Simulation summary

## α-alumina, Ag-for-Al substitution (Ag_Al), lowest-energy structure taken separately for each charge
HSE06 results
remark: not checked against measurements
lowest of the three principal elastic dipole components, charge -2, Fermi level pinned to the VBM (positive = lattice dilation): 9.0 eV
intermediate principal value of the elastic dipole tensor (positive = expansive) for charge state -2, Fermi level at the VBM: 32.9 eV
P_max(q = -2, E_F = E_VBM), largest eigenvalue of the elastic dipole tensor (positive = expansion): 32.9 eV

## rutile germanium dioxide, As-for-Ge substitution (As_Ge)
DD-RSH-CAM results
nearest-neighbor As-O distance (charge state +1): 1.82 Å
displacement of As from the lattice site in charge state +1: 0.00 Å
nearest-neighbor As-O distance (charge state -1): 2.05 Å
displacement of As from the lattice site in charge state -1: 0.00 Å

## Al on N's site in a stack of amorphous SiO2 between TiN(001) electrodes with 1.7 more O per nm², 2.0 Å from the electrode's outer plane at interface 1, at a site bonded to 5 Ti, 8.6×10¹³ per cm²
PBEsol results
remark: one site in one model; the defect moves or rebonds away from this site; only its sign was checked against measurements
change in n-type Schottky barrier height, ΔSBH_n (positive with rising EWF): -0.30 eV

## amorphous SiO2 with 4.1 OH/nm², Si2H6 adsorbed, in-plane cell area 1.45 nm²
r2SCAN+rVV10 results
remark: one patch of a glass that a learned potential made; the slab has a lower form
interatomic distance of the closest molecule–surface hydrogen–hydrogen pair: 1.79 Å

## isolated neutral S–K atom pair, lowest-lying state found, central collision (b = 0), energy in the centre-of-mass frame
scalar-relativistic Hartree-Fock results
remark: not checked against measurements
r_min at 1 eV: 2.044 Å
r_min at 3 eV: 1.898 Å
r_min at 10 eV: 1.602 Å
r_min at 30 eV: 1.262 Å
r_min at 100 eV: 0.971 Å
r_min at 300 eV: 0.699 Å

## non-crystalline SiCN hydrogenated to 39 at.% H (cell formula Si36N22C28H54), reaction Si-C + CH3OH → Si-OCH3 + H-C of one molecule with one Si-C bond, one reaction site picked for a low-lying product, bond length 1.89 Å, first shell of the attacked Si: 1 H, 1 N and 2 C, of the leaving C: 1 H and 3 Si at 90°, 110° and 146° to the bond
PBE0-D3(BJ) on r2SCAN+rVV10 geometries results
remark: the glass is a bond-switching model
theoretical band gap at Γ of the host cell before the molecule is added: 5.49 eV
theoretical supercell band gap at Γ with the unreacted molecule nearby: 5.58 eV
theoretical E_g(Γ) at the transition state: 5.63 eV
theoretical zone-center band gap of the reacted supercell: 5.57 eV

## elementary step CH3CHCHC* + * → CH3CCHC* + H* on Ru(10-11)
r2SCAN+rVV10//rev-vdW-DF2 results
remark: not checked against measurements
Δ_rE for separately adsorbed species: -0.48 eV

## bare Si(100) in the p(2×2) buckled-dimer reconstruction, surface Si atom (bonded to 3 Si, and to N of the adsorbate; 0.3 Å below the adsorbate-free surface's top heavy atom) beside intact adsorbed SiH3(NMe2), θ = 0.85 nm⁻²
r2SCAN on r2SCAN+rVV10 geometries results
remark: at best metastable, as a reacted form is lower
Bader charge on Si in the ground state: 0.35 e
Bader charge on core-ionised Si, counting the hole's positive charge: -0.53 e

## amorphous Ga-Zn mixed oxide with a molar Ga-to-Zn ratio of 1:5, O atom (bonded to 4 Zn; 3.06 Å from the defect) at interstitial H (charge +1; as a hydroxyl; nearest metals Zn at 2.4 Å, Zn at 2.6 Å, Zn at 2.6 Å, Zn at 2.6 Å and Zn at 2.7 Å)
HSE06 on r2SCAN geometries results
remark: such values missed their lab check; a learned potential made the glass
C_Q (e²qQ/h) of ¹⁷O: -1.27 MHz

## substitutional F at the O site in a-InGaZnO with In:Ga:Zn = 5:1:6, original O-site coordination: 1 Ga + 2 In at 1.84, 2.06 and 2.16 Å, respectively
DD-PBE0 results
remark: a learned potential made the glass; not checked against measurements; one site in one model; includes a lasting rearrangement of the glass
incorporation energy of ½F2 into the O vacancy (initial charge 0, final charge +1, Fermi energy at the CBM, negative if exothermic): -3.22 eV
incorporation energy of ½F2 into the O vacancy (initial charge +2, final charge +1, Fermi energy at the CBM, negative if exothermic): -4.60 eV

## carbon [No. 227], Sr substitutional (Sr_C), q = -1, 1 unpaired spin, defect density 1e20 cm⁻³, without phonon-carrier scattering
r2SCAN + T-matrix and Boltzmann transport results
remark: this method missed its lab check on dopants that give free carriers; leaves out scattering by the defect's spin or reorientation; its structure depends on the supercell's size
κ_L at 200 K: 422 W/(m K)
κ_L at 400 K: 358 W/(m K)
κ_L at 600 K: 336 W/(m K)

## MnP-type NiSi(010) with 7.9 O atoms per nm², deposited at random and annealed, mean of 2 samples, 114 Å² surface cell
PBEsol + Boltzmann transport results
remark: the same calculation in r2SCAN missed its lab check on pure metals
surface diffuseness 1 − p (0 = fully specular): 0.803
surface-scattering contribution to the resistivity–thickness product per surface, thick-film limit, averaged over current directions: 17.46 μΩ cm nm
surface-scattering contribution to the resistivity–thickness product per surface, thick-film limit, current along [100]: 13.81 μΩ cm nm
surface-scattering contribution to the resistivity–thickness product per surface, thick-film limit, current along [001]: 21.11 μΩ cm nm

## aqueous cleavage of the Si-O bond of SiF2-O in the ring SiF2O(SiH2O)3 (a cluster model of SiO2) by water, extra explicit H2O: 3, medium: pure water, mechanism: associative
B3LYP-D4/C-PCM results
remark: this method missed its lab check
Gibbs energy change at 25 °C on going from the structure at the foot of the ωB97M-V barrier to the one at its top: 48.7 kJ mol⁻¹

## the reaction TiI4* + Si* → TiI3* + SiI* on Si-terminated C49-TiSi2(021) (axes a < c < b)
harmonic transition-state theory on RPBE//rev-vdW-DF2 results
remark: the surface itself rearranges
log10 k_fwd (s⁻¹ per site, unit coverages) at 200 °C: 11.0
log10 k_fwd (s⁻¹ per site, unit coverages) at 300 °C: 11.2
log10 k_fwd (s⁻¹ per site, unit coverages) at 400 °C: 11.4
log10 of the backward rate constant in site⁻¹ s⁻¹ at 300 °C and unit coverages: 6.2

## aluminum [No. 225], substitutional Ti-P pair (both on Al sites), supercell with 108 lattice sites
PBEsol on rescaled r2SCAN geometries results
remark: the same calculation in r2SCAN missed its lab check on indium's pairs in Cu and Ag; takes r2SCAN's k-mesh correction, which is too large for this functional
maximum binding energy among the configurations examined (attraction positive): 0.163 eV

## NHNH(a) → 2 NH(a) over Ni(111)
harmonic transition-state theory on r2SCAN+rVV10//rev-vdW-DF2 results
remark: the same calculation in rev-vdW-DF2 missed its lab check on barriers
log10 k_fwd (s⁻¹) at 200 °C: 8.2
log10 k_fwd (s⁻¹) at 300 °C: 9.1
log10 k_fwd (s⁻¹) at 400 °C: 9.7
log10 of the backward rate constant in site⁻¹ s⁻¹ at 300 °C and unit coverages: -6.2
base-10 logarithm of the reactive sticking coefficient at 300 °C: 0.0

## amorphous Ga-Zn mixed oxide with a molar Ga-to-Zn ratio of 1:1, interstitial H (charge 0; as H on metal; nearest metals Zn at 1.7 Å, Zn at 2.0 Å, Ga at 3.0 Å, Ga at 3.1 Å and Ga at 3.1 Å)
r2SCAN results
remark: not checked against measurements; a learned potential made the glass; this form is never the stable one in HSE06
standard deviation of the full EPR spectrum due to In, Ga and H hyperfine splittings: 13.9 mT
standard deviation of the full EPR spectrum due to In, Ga and H hyperfine splittings excluding the largest-contributing nucleus: 1.4 mT
effective fraction of the ~160-atom cell over which the spin is delocalised (participation ratio): 0.049

## the reaction RhCl(PF3)2* + H* → Rh(PF3)2* + HCl* on Rh(211)
rev-vdW-DF2 results
remark: this method missed its lab check; a bond is so stretched that an adsorbate may be little more than its pieces; freeing the products takes more than this barrier; the barrier may be far too high, as the path may not begin at the reactant's lowest pose; probably too high; only an estimate, as no saddle converged; a reactant or product has no intact minimum
E_act vs. separately adsorbed reactants: 1.26 eV

## V_O defect in the interface region of a-SiO2 on a-InGaZnO4, interface model 2, 1.8 Å into the amorphous SiO2 from interface 1, total charge 0, reaction: Si-Si + H2O → Si-OH + H-Si
HSE06 results
remark: one path at one site in one model; the bonds that change differ from those named; may include a change elsewhere in the stack; more than one step, with one saddle converged; not checked against measurements
E_TS − E(site⁰) − E(H2O, gas): 0.22 eV

## Ir(111) + 1.3 Cl/nm² (adsorbed on the bare surface), 0.76 nm² slab cell
r2SCAN+rVV10 results
remark: this method missed its lab check on level shifts
surface work function: 5.38 eV
change in work function from the unmodified surface: -0.26 eV

## gas-phase dissociation PH(tBu) → P(tBu) + H
CCSD(T)//ωB97X-D3(BJ) results
remark: not checked against measurements
ΔE_diss(0 K): 3.21 eV

## c-C(CH2CH3)CH2CH2CH2CH/Co(0001)
detailed balance with unit sticking on r2SCAN+rVV10//rev-vdW-DF2 results
remark: the same calculation in rev-vdW-DF2 missed its lab check on binding energies
log10(k_des/s⁻¹) at 200 °C: 4.0
log10(k_des/s⁻¹) at 300 °C: 6.5
log10(k_des/s⁻¹) at 400 °C: 8.2

## reaction Ir(EtCp)(cod)* → Ir(cod)* + (EtCp)* on Al/Ir-terminated IrAl(110), cod: 1,5-cyclooctadiene
harmonic transition-state theory on RPBE//rev-vdW-DF2 results
remark: the saddle is mainly another motion than the bond's breaking; the reactant is unbound in this method, so this means little
log10 k_fwd (s⁻¹) at 200 °C: -2.8
log10 k_fwd (s⁻¹) at 300 °C: -0.1
log10 k_fwd (s⁻¹) at 400 °C: 1.8

## lone B ad-atom on Ag(111)
transition-state theory on RPBE with r2SCAN+rVV10's prefactor results
remark: the same calculation in r2SCAN+rVV10 missed its lab check on barriers; only a scale, as the barrier is under 3 kT
Γ_hop per path in the easiest direction at 25 °C: 1.5e+12 s⁻¹
Γ_hop per path in the easiest direction at 100 °C: 2.1e+12 s⁻¹
Γ_hop per path in the easiest direction at 250 °C: 3.2e+12 s⁻¹
Γ_hop per path in the easiest direction at 400 °C: 3.9e+12 s⁻¹

## monoclinic (P21/c) ZrO2 with Fe on 6.25% of the cation sites and compensating vacancies on 1.56% of the O sites, stress-free, one quasi-random Zr30Fe2O63 cell
r2SCAN results
remark: not checked against measurements
ΔE vs. Pca2_1: -52.9 meV per formula unit

## gas-phase dissociation SiHMe(OEt)2 → SiHMe(OEt) + OEt
ωB97M-V//ωB97X-D3(BJ) results
remark: not checked against measurements; a structure keeps a stray imaginary mode
ΔE_diss(0 K): 5.10 eV

## the gas-phase reaction La(iPrCp)3 + HF → La(iPrCp)2F + iPrCpH
PBE0-D3(BJ) results
imaginary frequency of the transition state (absolute value): 971 cm^-1
length of the F-H bond being cleaved at the first-order saddle point: 1.193 Å
length of the La-C bond being cleaved at the first-order saddle point: 3.091 Å
forming C-H bond length in the transition state: 1.378 Å
forming La-F bond length in the transition state: 2.413 Å

## 180° domain wall parallel to (31-40) in GaN (wurtzite, P6_3mc), IDB*-type boundary kinked every 3½ cells, advancing by displacement of its kinks, biaxially strained by +1% in the plane normal to the polar axis
r2SCAN+rVV10 results
average bond length of Ga in the domain interior: 1.954 Å
mean bond distance around Ga atoms at the domain wall: 1.949 Å
average Ga bond length in the activated state for wall propagation: 1.946 Å

## subsurface interstitial F under the Mo(110) surface, the most weakly bound atom of an adsorbed layer of 5.3 F atoms/nm² (3 per cell), with the others left on the surface, most stable site 2.15 to 4.3 Å deep
rev-vdW-DF2 results
height of F relative to the top atomic plane of the clean surface: -3.61 Å
shortest d(F–Mo): 2.05 Å
d(F–F) to the nearest other atom of the adlayer: 5.29 Å
Bader charge on F: -0.81 e

## reactant complex of the gas-phase protolysis Al(CH3CH(CH3)O)(CH3)2 + N2H4 → Al(NH2NH)(CH3)2 + CH3CH(CH3)OH, calculated as a singlet
ωB97X-D3(BJ) results
ΔS(298 K, 1 bar) relative to separated reactants: -184.9 J/(mol K)
Hirshfeld group charge Q of the atoms originating from the first reactant: -0.27 e

## reaction SiClI* → SiI* + Cl* on Si-terminated ZrSi2(021) (axes c < a < b)
harmonic transition-state theory on RPBE//rev-vdW-DF2 results
remark: the saddle is mainly another motion than the bond's breaking
log10 k_fwd (s⁻¹) at 200 °C: 9.4
log10 k_fwd (s⁻¹) at 300 °C: 9.9
log10 k_fwd (s⁻¹) at 400 °C: 10.2
log10 of the backward rate constant in site⁻¹ s⁻¹ at 300 °C and unit coverages: 2.8

## tin-doped R3m InGaZnO4 with a dopant concentration of 3.1×10²¹ cm⁻³ (25% of the indium sites), host crystal with unmixed Ga and Zn layers at its undoped r2SCAN lattice constants, regularly spaced neutral dopants, without spin-orbit effects
LAK on r2SCAN geometries results
remark: the same calculation in HSE06 missed its lab check
c-axis optical effective mass of the undoped host at the same electron density in the rigid-band approximation: 0.960 m₀
optical effective mass perpendicular to the c axis (undoped host, rigid bands, same electron concentration): 0.555 m₀